{"compound": "a-SiOCN containing 11 at.% H (Si40O40N18C10H14 cell)", "system": "reaction Si-C + H2S → Si-SH + H-C of one molecule with one Si-C bond, at one 1.88 Å bond picked as typical, with the attacked Si bonded to 2 O, 1 N and 1 C, and the leaving C to 2 H and 2 Si at angles of 106°, 106° and 129° to the bond, at the transition state", "method": "r²SCAN+rVV10", "remark": "the glass is a bond-switching model", "q_Bader(attacked Si) [e]": 3.04, "Bader effective charge of the departing C atom [e]": -1.25, "net atomic charge of the molecule's S from Bader analysis [e]": -0.42, "q_Bader(transferred H) [e]": 0.22}
{"compound": "amorphous-phase Ga2O3", "system": "O atom (neighbours Ga at 1.83 Å (which has 4 O), Ga at 1.85 Å (4 O), Ga at 1.86 Å (5 O); 2.79 Å from the defect) at an O vacancy (charge +2; the missing O was bonded to 2 Ga; nearest metals Ga at 2.5 Å, Ga at 2.9 Å, Ga at 3.2 Å, Ga at 3.4 Å and Ga at 3.6 Å), 1 eV broadening, energy scale calibrated to ZnO's measured peak", "method": "r²SCAN with half a core hole", "remark": "such values missed their lab check; a learned potential made the glass; includes a lasting rearrangement of the glass", "oxygen K-edge photoabsorption onset (defined by σ reaching 0.25 Mb) [eV]": 533.62, "spectral centroid E_c of the oxygen K-edge absorption in the range 528 to 548 eV [eV]": 539.53, "O K-edge XANES peak energy (peak 1 of 3) [eV]": 535.7, "energy position of oxygen K-edge XANES peak 2 of 3 [eV]": 537.5, "energy of the 3rd of 3 absorption maxima at the oxygen K edge [eV]": 541.3}